Simulation summary

cubic Y2O3, C substitutional on Y (C_Y), 24d site, 6-fold O coordination, mean distance 2.28 Å
functional: hybrid DFT (HSE06)
remark: the host's gap may be too narrow; this method missed its lab check
(+/−) thermodynamic transition level above the valence band edge: 3.72 eV
(+/−) thermodynamic transition level below the conduction band edge: 1.93 eV

baddeleyite-type HfO2, Mo substitutional on Hf (Mo_Hf), q = +1, S = 1/2, approximately C1 symmetry
functional: PBEsol on HSE06 geometries
total hafnium spin population: 0.04 electrons
total molybdenum spin population: 0.76 electrons
total oxygen spin population: 0.20 electrons

the bcc W(110) / 7 Si atoms per nm² / bcc W(110) junction, listed from the bottom up, close-packed rows parallel
functional: LAK + Landauer transport
remark: the same calculation in r2SCAN missed its lab check on sharp joins of pure metals; an idealized interface; a lower structure may exist
AR: 1.61 fΩ m²
1 − T̄ (T̄ = mean electron transmission probability): 52.9 %
G/A (Landauer): 0.3284 ×10¹⁵ S/m²

clean (10-10) surface of AlN, neutral Ge atom on Al's site, 1.23 nm² supercell
functional: r2SCAN+rVV10
remark: this method missed its lab check
energy change on moving the atom from the sixth layer to the top layer: -1.88 eV
energy change on moving the atom from the sixth layer to the second layer: -1.00 eV
total-energy difference E_3rd layer − E_6th layer: -0.38 eV
E(layer 4) − E(layer 6): -0.41 eV

amorphous In-Ga-Zn-O (In:Ga:Zn = 1:2:1), O atom (bonded to 1 In and 2 Ga; 3.86 Å from the defect) at an O vacancy holding one H (charge -1; as H on metal; the missing O was bonded to 3 Ga; nearest metals Ga at 1.4 Å, Zn at 2.0 Å, Ga at 2.3 Å, Zn at 3.0 Å and Ga at 3.2 Å)
functional: DFT (r2SCAN)
remark: not checked against measurements; a learned potential made the glass; metals trap two of the electrons, and in HSE06 such forms are almost never as stable as charge +1; without the cell's charged background, about 0.2 eV higher per unit of positive charge; with the core hole its sign may differ
O 1s BE shift (initial state only) vs. mean O BE of the defect-free film: -0.08 eV
initial-state O 1s core-level shift (CLS) from the same atom's binding energy in the pristine structure: 0.11 eV

cubic NiAl (space group Pm-3m, #221), Ga substitutional on Al (Ga_Al)
functional: DFT (r2SCAN)
remark: not checked against measurements
defect formation energy relative to the lowest-energy Ga site at the Ni-rich limit where a native defect becomes spontaneous: 0.00 eV
defect formation energy relative to the lowest-energy Ga site at the Al-rich limit where a native defect becomes spontaneous: 0.00 eV
E_f − E_f,min for Ga sites at mid-range chemical potentials: 0.00 eV

two-atom system of uncharged H and Pd in free space, classical trajectories on the repulsive branch of the lowest potential curve found, at the stated c.m. energy
functional: scalar-relativistic PBE0
remark: not checked against measurements
σ_m at 100 eV: 1.02 Å²
σ_m at 300 eV: 0.510 Å²
σ_m at 1000 eV: 0.184 Å²
σ_m at 3000 eV: 0.0588 Å²

C6H6 adsorbed on Mo(111), supercell area of 1.2 nm²
functional: r2SCAN+rVV10//rev-vdW-DF2
remark: not checked against measurements
E_ads per adsorbate at 0.8 nm⁻² (average, negative = bound): -2.27 eV
E_ads per adsorbate at 1.7 nm⁻² (average, negative = bound): -2.13 eV
E_ads per adsorbate at 2.5 nm⁻² (average, negative = bound): -2.00 eV
E_ads per adsorbate at 3.3 nm⁻² (average, negative = bound): -1.70 eV

decomposition of chemisorbed or physisorbed Ti(NH3) to surface-bound Ti(NH2) and H on N/Ti-terminated TiN(100)
functional: optB88-vdW//rev-vdW-DF2
remark: this method puts whole depositions too far uphill
energy of reaction with all species adsorbed separately: -0.49 eV

interstitial H near the interface of amorphous SiO2 on amorphous InGaZnO4 (model 2), amorphous SiO2 layer, 0.4 Å away from interface 2, bonded to 1 oxygen when the charge is +1 and to 1 zinc when it is -1
functional: hybrid DFT (HSE06)
remark: one site in one model; its depth differs with its charge
net spin polarization N↑ − N↓ in charge state +1: 0.00 μB
shortest bond distance from the H atom, to a neighbouring O, charge state +1: 0.965 angstrom
IAO charge on the hydrogen atom (q = +1): 0.40 e

N-for-O substitution with H introduced near the bixbyite In2O3(001)/amorphous Al2O3 heterointerface, 0.1 Å away from interface 1, within the bixbyite In2O3
functional: HISS
remark: one site in one model; includes a wider rearrangement of the stack; the passivant doesn't stay bonded at the defect; not checked against measurements
dissociation energy for release of a free H atom, defect charge q = +3 in both initial and final states: 3.76 eV
dissociation energy for release of a free H atom, defect charge q = +2 in both initial and final states: 3.71 eV
dissociation energy for release of a free H atom, defect charge q = +1 in both initial and final states: 4.42 eV
energy gained by binding a free H atom with the Fermi level at the top of the valence band of bixbyite In2O3: 5.48 eV

gas-phase reaction between SiH2Cl2 and SiF2 yielding the insertion product SiHCl2SiHF2
functional: transition-state theory with Eckart tunneling on PBE0-D3(BJ)//ωB97X-D3(BJ)
remark: the same calculation in ωB97M-V missed its lab check on rates; may be far slower at low pressure
log₁₀ of the second-order rate constant (cm³ molecule⁻¹ s⁻¹) in the infinite-pressure limit at 100 °C: -26.7
log₁₀ of the second-order rate constant (cm³ molecule⁻¹ s⁻¹) in the infinite-pressure limit at 200 °C: -24.1
log₁₀ of the second-order rate constant (cm³ molecule⁻¹ s⁻¹) in the infinite-pressure limit at 300 °C: -22.3
log₁₀ of the second-order rate constant (cm³ molecule⁻¹ s⁻¹) in the infinite-pressure limit at 400 °C: -21.1

antipolar Pbca phase of HfO2 with Ba substituted on 3.12% of the cation sites and 1.56% of the O sites vacant for charge compensation, lattice-matched to the polar phase's (111) plane under 0% biaxial strain, own minimum-energy orientation, cation disorder from a single Hf31BaO63 SQS
functional: r2SCAN+rVV10
remark: not checked against measurements
smallest of the three pseudocubic lattice parameters: 5.010 angstrom
intermediate axis length of the pseudocubic unit cell: 5.080 angstrom
largest of the three pseudocubic cell lengths: 5.249 angstrom

wurtzite ZnO with Mg on 25% of the cation sites, with the dopants filling adjacent basal planes in turn, stress-free, Zn36Mg12O48 cell, single domain
functional: DFT (r2SCAN)
remark: not checked against measurements
piezoelectric stress coefficient e33: 1.37 C m⁻²
piezoelectric stress coefficient e31: -0.61 C m⁻²
piezoelectric stress coefficient e15: -0.47 C m⁻²
e31,f piezoelectric coefficient of a substrate-clamped film: -1.33 C m⁻²

bare (100)-oriented TiC surface, recoil ejection of C from the surface, 9.722 eV primary knock-on atom C in the topmost position, 5 C–Ti bonds to the slab, directed along the normal toward vacuum, 0.75 nm² cell, 0 K, one simulation
functional: r2SCAN molecular dynamics
site-projected magnetic moment of the C (atomic spheres) at 49.72 fs: 1.06 μB
site-projected magnetic moment of the C (atomic spheres) at 64.64 fs: 1.06 μB

one additional F atom incorporated in an amorphous WSi2 matrix, mean of the supercells, without zero-point correction
functional: DFT (r2SCAN)
remark: not checked against measurements; a cell of the glass isn't fully settled; a most stable site has a host atom moved to another place, and a lower one may have been missed; an unconverged hop may be higher; for H in metallic glasses such barriers are mostly above the measured ones; a learned potential made the glass
E_a for diffusion: 2.30 eV

clean (10-10) surface of InN, neutral O atom on N's site, 1.61 nm² supercell
functional: r2SCAN+rVV10
remark: this method missed its lab check
energy change on moving the atom from the sixth layer to the top layer: -0.82 eV
energy change on moving the atom from the sixth layer to the second layer: 0.13 eV
total-energy difference E_3rd layer − E_6th layer: -0.27 eV
E(layer 4) − E(layer 6): 0.00 eV

CH3Cl/RhAl(110) with mixed Al/Rh termination
functional: optB88-vdW//rev-vdW-DF2
remark: the same calculation in rev-vdW-DF2 missed its lab check
adsorption energy (negative values indicate binding): -0.49 eV
formation energy relative to CH4(g), HCl(g) and H2(g): 0.34 eV

interstitial hydrogen in amorphous indium gallium zinc oxide (In:Ga:Zn = 2:3:1), q = -1, H–Zn = 1.77 Å, H–In = 1.93 Å, nearest O at 2.60 Å from H
functional: DFT (r2SCAN)
remark: a learned potential made the glass; this method's wavenumbers just missed their lab check
frequency of the highest harmonic H mode: 1192 cm^-1
Bader charge of the hydrogen atom: -0.45 e

the aqueous cleavage of the B-O bond of B(OH)2-OSi(OH)3 (a cluster model of borosilicate glass) by HF with H3PO4, 3 further explicit waters, etchant at 1 mol/L, its parts already together, associative path
functional: ωB97M-V/SMD//B3LYP-D4
remark: this method missed its lab check; the change with temperature is unreliable
Gibbs energy of activation at 80 °C taken as the largest increase from the reactants or any preceding minimum: 63.0 kJ mol⁻¹
log10 of the per-bond transition state theory rate in s⁻¹ at 80 °C with 1 M preformed etchant complex: 3.5
Gibbs energy of activation at 160 °C taken as the largest increase from the reactants or any preceding minimum: 81.6 kJ mol⁻¹
log10 of the per-bond transition state theory rate in s⁻¹ at 160 °C with 1 M preformed etchant complex: 3.1

gas-phase reaction Hf(tBu)(OMe)3 → HfH(OMe)3 + Me2C=CH2
functional: transition-state theory on ωB97M-V//PBE0-D3(BJ)
remark: not checked against measurements
log10[k∞(200 °C)/s⁻¹]: -3.7
log10[k∞(300 °C)/s⁻¹]: -0.7
log10[k∞(400 °C)/s⁻¹]: 1.4

originally pristine β-phase Si3N4(10-10) surface that has adsorbed 4.5 HF per square nanometer, reaction HF(g) → HF(surface, split or whole), 1.32 nm² supercell
functional: HSE06//r2SCAN+rVV10
remark: not checked against measurements; a rebuilt layer, which a real surface needn't reach
mean ΔE_rxn from zero up to this coverage: -4.53 eV
mean differential reaction energy over the coverage step from 3.0 per nm² to this coverage: -4.22 eV

dissociative ionization of gaseous Y(SH) by electron impact yielding Y⁺ + SH + 2 e⁻
functional: CCSD(T)//ωB97X-D3(BJ)
remark: not checked against measurements; a ground state's spin is unsure
0 K thermochemical threshold energy: 10.05 eV

gaseous Hguan, name: N,N'-diisopropyl-N'',N''-dimethylguanidine
functional: ωB97X-D3(BJ)
r_min(C–H bond): 1.096 angstrom
length of the longest C–H bond: 1.111 angstrom
shortest C–C bond distance: 1.528 angstrom
max. bond length d(C-C): 1.533 angstrom
r_min(C–N bond): 1.277 angstrom
length of the longest C–N bond: 1.472 angstrom